Computed values

Within r2SCAN+rVV10, the reaction SiH2(g) + H* → SiH3* (insertion in a surface bond) at a surface In atom on H-covered InN(0001) (H on three top atoms in four, 1.30 nm² cell) (remark: the path's product lies well above the lowest) is found to have a length of the new Si-In bond in the product of 2.93 Å and a length of the new Si-H bond in the product of 1.53 Å.